tetragonal RbCl₂F (P4/mmm), ε_[100] = +1%, uniaxial
functional: r2SCAN meta-GGA
volume per atom: 27.1 Å3/atom